Calculated properties

Tm4OsTe3 (I4/mmm) by r2SCAN+rVV10 -> density 9.36 g/cm³, energy above competing phases 164 meV/atom, states at Fermi level 0.62 per eV per atom
LaVAl2 (Cmcm) by DFT (r2SCAN) -> density 4.49 g/cm³, energy above competing phases 204 meV/atom, cohesive energy 4.18 eV/atom, states at Fermi level 0.26 per eV per atom
WSiO4 (I41/a) by r2SCAN+U -> density 8.29 g/cm³, energy above competing phases 267 meV/atom
As2TeS2 (P-1) by r2SCAN+rVV10 -> density 4.26 g/cm³, energy above competing phases 48 meV/atom, cohesive energy 3.04 eV/atom
Chevrel-phase TbMo6S8 by DFT (r2SCAN) -> density 6.03 g/cm³, energy above competing phases -32 meV/atom, states at Fermi level 0.37 per eV per atom
PbIn2S4 (Pnma) by DFT (r2SCAN) -> density 5.93 g/cm³, energy above competing phases -4 meV/atom, cohesive energy 3.52 eV/atom [lab value: PbIn2S4 (monoclinic): density = 5.5 g/cm³]
CdCo3S4 (P3m1) by r2SCAN+rVV10 -> density 4.43 g/cm³, energy above competing phases 70 meV/atom, cohesive energy 4.07 eV/atom
Cs2BaU2O7 (I4/mmm) by r2SCAN+U -> density 7.13 g/cm³, energy above competing phases -77 meV/atom
Cr2MnGe (P4/nmm) by DFT (r2SCAN) -> density 6.20 g/cm³, energy above competing phases 83 meV/atom, cohesive energy 3.52 eV/atom, states at Fermi level 0.35 per eV per atom
Al2O3 (Cmc21) by DFT (r2SCAN) -> density 2.58 g/cm³, energy above competing phases 98 meV/atom, cohesive energy 6.35 eV/atom [lab value: Al2O3 (corundum, R-3c): density = 3.9 g/cm³ (sapphire); Al2O3 (phase not stated): cohesive energy = 3076 kJ/mol, or 6.3761 eV per atom (298.15 K, enthalpy of atomisation at 298 K)]
HoNbO4 (P2/c) by DFT (r2SCAN) -> density 7.41 g/cm³
Ta4Si (P4/mcc) by DFT (r2SCAN) -> density 14.36 g/cm³, energy above competing phases 342 meV/atom, cohesive energy 7.34 eV/atom, states at Fermi level 0.77 per eV per atom
FeB (I41/amd) by DFT (r2SCAN) -> density 6.78 g/cm³, energy above competing phases 8 meV/atom, cohesive energy 5.69 eV/atom, states at Fermi level 0.42 per eV per atom [lab value: FeB (Pnma): density = 6.75 g/cm³]
BiSc2AlTe5 (P3m1) by r2SCAN+rVV10 -> density 5.67 g/cm³, energy above competing phases 38 meV/atom, cohesive energy 3.97 eV/atom, states at Fermi level 0.06 per eV per atom
BaZn2S3 (Pbcn) by DFT (r2SCAN) -> density 4.10 g/cm³, energy above competing phases 66 meV/atom, cohesive energy 3.71 eV/atom
SrMo2O7 (P1) by DFT (r2SCAN) -> density 4.54 g/cm³, energy above competing phases 38 meV/atom, cohesive energy 5.75 eV/atom
Cu2Se3 (P2/m) by r2SCAN+rVV10 -> density 6.11 g/cm³, energy above competing phases 14 meV/atom, cohesive energy 3.42 eV/atom, states at Fermi level 0.43 per eV per atom
Ca7B2 (C2/m) by DFT (r2SCAN) -> density 1.72 g/cm³, energy above competing phases 45 meV/atom, cohesive energy 3.08 eV/atom, states at Fermi level 0.98 per eV per atom
Cu3AlAs2 (P31m) by r2SCAN+rVV10 -> density 6.17 g/cm³, energy above competing phases 78 meV/atom, cohesive energy 3.83 eV/atom, states at Fermi level 0.14 per eV per atom
GaAsO3 (R-3) by r2SCAN+rVV10 -> density 4.90 g/cm³, cohesive energy 4.62 eV/atom
Ag5Fe3F14 (R-3m) by DFT (r2SCAN) -> density 5.25 g/cm³, cohesive energy 3.81 eV/atom
double perovskite Sr2MnMoO6 (P21/c) by DFT (r2SCAN) -> density 5.53 g/cm³, energy above competing phases -3 meV/atom, cohesive energy 5.63 eV/atom [lab value: Sr2MnMoO6 ((NH4)3FeF6 type, Fm-3m): density = 5.516 g/cm³ (X-ray density)]
AlPO4 (Cc) by DFT (r2SCAN) -> density 2.15 g/cm³, energy above competing phases 202 meV/atom, cohesive energy 5.71 eV/atom [lab value: AlPO4 (berlinite, P3121): density = 2.618 g/cm³ (calculated from X-ray cell)]
GaHF4 (P21/c) by r2SCAN+rVV10 -> density 4.02 g/cm³, energy above competing phases 11 meV/atom, cohesive energy 4.00 eV/atom
YSi2N3 (Pnma) by DFT (r2SCAN) -> density 4.07 g/cm³, energy above competing phases 68 meV/atom, cohesive energy 6.02 eV/atom
Mn2RhTe6 (P-31m) by r2SCAN+rVV10 -> density 6.99 g/cm³, energy above competing phases 24 meV/atom, cohesive energy 3.47 eV/atom, states at Fermi level 0.25 per eV per atom
SrYAlTiO6 (Pc) by DFT (r2SCAN) -> density 5.24 g/cm³, energy above competing phases 46 meV/atom, cohesive energy 6.62 eV/atom
CaCo3Cu5 (P2/m) by DFT (r2SCAN) -> density 7.32 g/cm³, energy above competing phases 57 meV/atom, cohesive energy 3.99 eV/atom, states at Fermi level 0.57 per eV per atom
Zr2TaFe6 (R-3m) by DFT (r2SCAN) -> density 8.92 g/cm³, energy above competing phases 11 meV/atom, cohesive energy 5.41 eV/atom, states at Fermi level 0.66 per eV per atom
Ru2CuSn (Pma2) by DFT (r2SCAN) -> density 10.91 g/cm³, energy above competing phases 87 meV/atom, cohesive energy 4.91 eV/atom, states at Fermi level 0.44 per eV per atom
Na2MoTcO6 (Fm-3m) by r2SCAN+U -> density 4.86 g/cm³, energy above competing phases 58 meV/atom, states at Fermi level 0.09 per eV per atom
Mg3B18C2 (R-3m) by DFT (r2SCAN) -> density 2.61 g/cm³, cohesive energy 5.78 eV/atom